Formula	Case	Theory	Average P–N bond length over 4 bonds to the defect P [Å]
AlN	P incorporated on the Al sublattice, defect charge +2, point group C3v	PBEsol at r2SCAN's lattice	1.695